Simulation summary

low-density amorphous structure of InGaZnO4 at 5.53 grams per cubic centimetre, Ga atom (with a share of the trapped electrons; neighbours O at 1.81, 1.85 and 1.89 Å; nearest metal Zn at 2.59 Å; 1.56 Å from the defect) at an O vacancy (charge 0; the missing O was bonded to 1 In, 1 Ga and 1 Zn; nearest metals Ga at 1.6 Å, In at 1.8 Å, Zn at 1.9 Å, Zn at 3.1 Å and Zn at 3.1 Å) by LAK on r²SCAN geometries (remark: such values missed their lab check; a learned potential made the glass; includes a lasting rearrangement of the glass; the sign means little, as η is near 1) → C_Q (e²qQ/h) of ⁷¹Ga -13.9 MHz, asymmetry η_Q of the quadrupole coupling tensor 0.80
amorphous In-Ga-Zn oxide (In:Ga:Zn = 3:1:1), Ga atom (bonded to 5 O; 3.28 Å from the defect) at an O vacancy holding one H (charge +1; as H on metal; the missing O was bonded to 3 In; nearest metals In at 2.1 Å, In at 2.1 Å, In at 2.1 Å, Ga at 3.5 Å and In at 3.8 Å) by LAK on r²SCAN geometries (remark: such values missed their lab check; a learned potential made the glass) → C_Q (e²qQ/h) of ⁷¹Ga 16.2 MHz
amorphous Ga-Zn mixed oxide with a molar Ga-to-Zn ratio of 2:1, Ga atom (with a share of the trapped electrons; neighbours O at 1.84, 1.89 and 2.01 Å; nearest metal Ga at 2.42 Å; 2.49 Å from the defect) at an O vacancy holding one H (charge -1; as H on metal; the missing O was bonded to 3 Ga; nearest metals Ga at 1.8 Å, Ga at 2.4 Å, Ga at 2.5 Å, Ga at 2.6 Å and Zn at 3.0 Å) by LAK on r²SCAN geometries (remark: such values missed their lab check; a learned potential made the glass; metals trap two of the electrons, and in HSE06 such forms are almost never as stable as charge +1) → C_Q (e²qQ/h) of ⁷¹Ga -32.6 MHz, asymmetry η_Q of the quadrupole coupling tensor 0.62
amorphous multicomponent oxide with In, Ga and Zn cations in a mole ratio of 1:4:1, Ga atom (bonded to 4 O; 3.48 Å from the defect) at interstitial H (charge +1; as a hydroxyl; nearest metals In at 2.4 Å, Ga at 2.5 Å, Ga at 2.6 Å, Ga at 2.8 Å and Ga at 3.0 Å) by HSE06 on r²SCAN geometries (remark: such values missed their lab check; a learned potential made the glass) → C_Q (e²qQ/h) of ⁷¹Ga 12.5 MHz
amorphous In-Ga mixed oxide with a molar In-to-Ga ratio of 1:5, Ga atom (bonded to 4 O; 2.97 Å from the defect) at interstitial H (charge -1; as a hydroxyl; nearest metals Ga at 2.4 Å, Ga at 2.4 Å, In at 2.5 Å, In at 2.6 Å and Ga at 3.0 Å) by HSE06 on r²SCAN geometries (remark: such values missed their lab check; a learned potential made the glass; metals trap two of the electrons, and in HSE06 such forms are almost never as stable as charge +1) → C_Q (e²qQ/h) of ⁷¹Ga 9.8 MHz
amorphous multicomponent oxide with In, Ga and Zn cations in a mole ratio of 4:1:1, Ga atom (bonded to 5 O; 2.65 Å from the defect) at interstitial H (charge +1; as a hydroxyl; nearest metals Zn at 2.3 Å, In at 2.6 Å, Ga at 2.7 Å, In at 2.7 Å and In at 2.9 Å) by r2SCAN (remark: such values missed their lab check; a learned potential made the glass; includes a lasting rearrangement of the glass) → C_Q (e²qQ/h) of ⁷¹Ga -9.8 MHz, asymmetry η_Q of the quadrupole coupling tensor 0.47
amorphous multicomponent oxide with In, Ga and Zn cations in a mole ratio of 2:2:1, Ga atom (bonded to 5 O; 3.80 Å from the defect) at interstitial H (charge -1; as H on metal; nearest metals Ga at 1.7 Å, Zn at 1.7 Å, In at 3.0 Å, Ga at 3.0 Å and In at 3.2 Å) by LAK on r²SCAN geometries (remark: such values missed their lab check; a learned potential made the glass; usually not the lowest form at this charge; includes a lasting rearrangement of the glass) → C_Q (e²qQ/h) of ⁷¹Ga -10.5 MHz
amorphous In-Ga mixed oxide with a molar In-to-Ga ratio of 1:1, Ga atom (bonded to 5 O; 3.21 Å from the defect) at an O vacancy holding two H (charge +2; as one H on metal and a hydroxyl; the missing O was bonded to 1 In and 2 Ga; nearest metals In at 2.0 Å, Ga at 2.2 Å, Ga at 2.2 Å, Ga at 3.2 Å and In at 3.3 Å) by LAK on r²SCAN geometries (remark: such values missed their lab check; a learned potential made the glass; the structure isn't a minimum in HSE06) → C_Q (e²qQ/h) of ⁷¹Ga 16.0 MHz
amorphous Ga-Zn mixed oxide with a molar Ga-to-Zn ratio of 5:1, Ga atom (bonded to 4 O and 1 H; to 4 O without the defect; 1.72 Å from the defect) at interstitial H (charge -1; as H on metal; nearest metals Zn at 1.7 Å, Ga at 1.7 Å, Zn at 3.1 Å, Ga at 3.2 Å and Zn at 3.2 Å) by HSE06 on r²SCAN geometries (remark: such values missed their lab check; a learned potential made the glass; usually not the lowest form at this charge; includes a lasting rearrangement of the glass) → C_Q (e²qQ/h) of ⁷¹Ga -13.3 MHz
amorphous form of Ga2O3, Ga atom (bonded to 5 O; 3.05 Å from the defect) at an O vacancy (charge 0; the missing O was bonded to 2 Ga; nearest metals Ga at 1.3 Å, Ga at 1.6 Å, Ga at 3.0 Å, Ga at 3.5 Å and Ga at 3.7 Å) by HSE06 on r²SCAN geometries (remark: such values missed their lab check; a learned potential made the glass; includes a lasting rearrangement of the glass) → C_Q (e²qQ/h) of ⁷¹Ga 23.0 MHz
amorphous multicomponent oxide with In, Ga and Zn cations in a mole ratio of 1:3:6, Ga atom (bonded to 4 O; 3.27 Å from the defect) at an O vacancy holding one H (charge +1; as H on metal; the missing O was bonded to 1 Ga and 2 Zn; nearest metals Ga at 1.8 Å, Zn at 1.9 Å, Zn at 2.3 Å, Zn at 2.6 Å and Ga at 3.3 Å) by LAK on r²SCAN geometries (remark: such values missed their lab check; a learned potential made the glass) → C_Q (e²qQ/h) of ⁷¹Ga 25.4 MHz
amorphous multicomponent oxide with In, Ga and Zn cations in a mole ratio of 2:1:1, Ga atom (bonded to 5 O; 2.68 Å from the defect) at interstitial H (charge -1; as a hydroxyl; nearest metals Zn at 2.5 Å, Zn at 2.6 Å, Ga at 2.7 Å, In at 2.8 Å and Ga at 3.0 Å) by r2SCAN (remark: such values missed their lab check; a learned potential made the glass; the structure isn't a minimum in HSE06; metals trap two of the electrons, and in HSE06 such forms are almost never as stable as charge +1; includes a lasting rearrangement of the glass) → C_Q (e²qQ/h) of ⁷¹Ga 17.4 MHz, asymmetry η_Q of the quadrupole coupling tensor 0.17
amorphous In-Ga-Zn oxide (In:Ga:Zn = 1:3:2), Ga atom (neighbours O at 1.83, 1.83, 1.83 and 1.89 Å; nearest metal Zn at 2.82 Å; 3.97 Å from the defect) at interstitial H (charge +1; as a hydroxyl; nearest metals Zn at 2.2 Å, Zn at 2.4 Å, Ga at 2.4 Å, Zn at 2.5 Å and Zn at 2.5 Å) by HSE06 on r²SCAN geometries (remark: such values missed their lab check; a learned potential made the glass) → C_Q (e²qQ/h) of ⁷¹Ga 10.7 MHz, asymmetry η_Q of the quadrupole coupling tensor 0.37
amorphous In-Ga mixed oxide with a molar In-to-Ga ratio of 3:1, Ga atom (bonded to 4 O at 1.81 to 1.89 Å) (the higher in coupling of 2 such), undefected host, quenched structure no. 1 by r²SCAN with semicore states (remark: such values missed their lab check; a learned potential made the glass) → C_Q (e²qQ/h) of ⁷¹Ga 21.2 MHz
amorphous multicomponent oxide with In, Ga and Zn cations in a mole ratio of 4:2:3, Ga atom (bonded to 4 O at 1.82 to 1.88 Å), undefected host, quenched structure no. 2 by LAK on r²SCAN geometries (remark: such values missed their lab check; a learned potential made the glass) → C_Q (e²qQ/h) of ⁷¹Ga 21.2 MHz
amorphous In-Ga-Zn oxide (In:Ga:Zn = 1:2:1), Ga atom (bonded to 4 O at 1.77 to 1.90 Å), defect-free, quenched sample 4 by HSE06 on r²SCAN geometries (remark: such values missed their lab check; a learned potential made the glass) → C_Q (e²qQ/h) of ⁷¹Ga 25.4 MHz
amorphous multicomponent oxide with In, Ga and Zn cations in a mole ratio of 1:1:2, Ga atom (bonded to 5 O; to 4 O without the defect; 3.75 Å from the defect) at an O vacancy (charge +2; the missing O was bonded to 2 Ga and 1 Zn; nearest metals Zn at 1.9 Å, Ga at 2.2 Å, Zn at 2.5 Å, Zn at 2.6 Å and Ga at 2.9 Å) by LAK on r²SCAN geometries (remark: such values missed their lab check; a learned potential made the glass; includes a lasting rearrangement of the glass) → C_Q (e²qQ/h) of ⁷¹Ga 17.5 MHz
amorphous multicomponent oxide with In, Ga and Zn cations in a mole ratio of 2:3:1, Ga atom (bonded to 5 O; to 4 O without the defect; 3.89 Å from the defect) at an O vacancy holding one H (charge -1; as H on metal; the missing O was bonded to 2 In and 1 Ga; nearest metals Ga at 1.8 Å, In at 2.2 Å, In at 2.2 Å, Ga at 3.4 Å and In at 3.5 Å) by LAK on r²SCAN geometries (remark: such values missed their lab check; a learned potential made the glass; it may ionize in a larger cell; metals trap two of the electrons, and in HSE06 such forms are almost never as stable as charge +1; includes a lasting rearrangement of the glass) → C_Q (e²qQ/h) of ⁷¹Ga -12.0 MHz
amorphous multicomponent oxide with In, Ga and Zn cations in a mole ratio of 3:1:2, Ga atom (bonded to 4 O; 3.40 Å from the defect) at an O vacancy (charge 0; the missing O was bonded to 4 In; nearest metals In at 1.7 Å, In at 2.1 Å, In at 2.2 Å, In at 2.4 Å and Ga at 3.4 Å) by HSE06 on r²SCAN geometries (remark: such values missed their lab check; a learned potential made the glass; includes a lasting rearrangement of the glass; the sign means little, as η is near 1) → C_Q (e²qQ/h) of ⁷¹Ga 16.1 MHz
amorphous In-Ga mixed oxide with a molar In-to-Ga ratio of 2:1, Ga atom (bonded to 5 O at 1.90 to 2.23 Å), undefected host, quenched structure no. 2 by r²SCAN with semicore states (remark: such values missed their lab check; a learned potential made the glass) → C_Q (e²qQ/h) of ⁷¹Ga 10.6 MHz
amorphous Ga-Zn oxide (Ga:Zn = 1:5), Ga atom (bonded to 4 O at 1.83 to 1.90 Å), defect-free, quenched sample 1 by r2SCAN (remark: such values missed their lab check; a learned potential made the glass) → C_Q (e²qQ/h) of ⁷¹Ga 22.2 MHz, asymmetry η_Q of the quadrupole coupling tensor 0.21
amorphous multicomponent oxide with In, Ga and Zn cations in a mole ratio of 3:2:1, Ga atom (bonded to 4 O; 3.75 Å from the defect) at an O vacancy holding one H (charge -1; as H on metal; the missing O was bonded to 2 In and 1 Zn; nearest metals In at 2.0 Å, Zn at 2.3 Å, In at 2.5 Å, Ga at 2.8 Å and Ga at 3.4 Å) by HSE06 on r²SCAN geometries (remark: such values missed their lab check; a learned potential made the glass; it may ionize in a larger cell; metals trap two of the electrons, and in HSE06 such forms are almost never as stable as charge +1) → C_Q (e²qQ/h) of ⁷¹Ga 30.3 MHz